With DFT-PBEsol, we obtain for delafossite LaCuO2 (R-3m) (+1% uniaxial strain along [11-20]) an E_strain of 0.595 meV per atom and a stress along the uniaxial loading direction (positive for tension) of 1.196 GPa.